First-principles data

monoclinic CH$_{4}$FMgNa$_{3}$O$_{7}$P$_{2}$ in P2$_{1}$/m, #11
functional: r²SCAN+rVV10
V/N: 10.4 Å³/atom

monoclinic Ag$_{3}$MnI$_{2}$Cl$_{6}$ in C2/m, #12
functional: r²SCAN+U+rVV10
V/N: 24.9 Å³/atom

triclinic CsAuSiH$_{6}$ in P1, #1
functional: r²SCAN
V/N: 17.1 Å³/atom

Cs2UI4F2 in C2/m, No. 12
functional: r²SCAN+U
V/N: 43.0 Å³/atom

monoclinic K$_{3}$Ag$_{2}$NiBr$_{9}$ in P2$_{1}$/m, #11
functional: r²SCAN+U+rVV10
V/N: 28.4 Å³/atom

monoclinic BaNiP in P2$_{1}$/c, #14
functional: r²SCAN
V/N: 22.5 Å³/atom

monoclinic Rb$_{2}$NaCo(CN)$_{6}$ in P2$_{1}$/c, #14
functional: r²SCAN
V/N: 18.0 Å³/atom

In4SnS4 in Pa-3
functional: r²SCAN+rVV10
V/N: 26.6 Å³/atom

orthorhombic Sc$_{2}$Rh$_{5}$Ga in Pbam, #55
functional: r²SCAN
V/N: 14.8 Å³/atom

tetragonal La$_{2}$EuSi$_{2}$ in P4/mbm, #127
functional: r²SCAN
V/N: 28.2 Å³/atom

tetragonal VAgAu$_{2}$ in P4/mmm, #123
functional: r²SCAN
V/N: 16.7 Å³/atom

V3OF11 in P-1
functional: r²SCAN+U+rVV10
V/N: 12.1 Å³/atom

triclinic Gd$_{6}$CrSi$_{2}$S$_{14}$ in P1, #1
functional: r²SCAN
V/N: 21.2 Å³/atom

ScIr2Si4 in Pnma
functional: r²SCAN
V/N: 15.0 Å³/atom

monoclinic Co$_{4}$PdS$_{8}$ in C2/m, #12
functional: r²SCAN
V/N: 15.9 Å³/atom

monoclinic Cu$_{2}$MnGeTe$_{2}$S$_{2}$ in C2, #5
functional: r²SCAN
V/N: 23.1 Å³/atom

monoclinic CsAlThTe$_{4}$ in P2$_{1}$/m, #11
functional: r²SCAN+rVV10
V/N: 37.7 Å³/atom

tetragonal La$_{2}$Ni$_{4}$Ge$_{3}$P in P4mm, #99
functional: r²SCAN
V/N: 16.8 Å³/atom

monoclinic Tb$_{4}$OsBr$_{4}$ in C2/c, #15
functional: r²SCAN+rVV10
V/N: 28.4 Å³/atom

C6H14N4O4S in C2/c
functional: r²SCAN+rVV10
V/N: 8.3 Å³/atom

K3GdBr6 in C2
functional: r²SCAN+rVV10
V/N: 38.6 Å³/atom

rhombohedral CaGeBr in R$\bar{3}$m, #166
functional: r²SCAN+rVV10
V/N: 27.0 Å³/atom

tetragonal LaGdCu$_{2}$O$_{2}$Te$_{2}$ in P4mm, #99
functional: r²SCAN
V/N: 19.7 Å³/atom

monoclinic RhVTe$_{4}$ in P2/m, #10
functional: r²SCAN+rVV10
V/N: 25.2 Å³/atom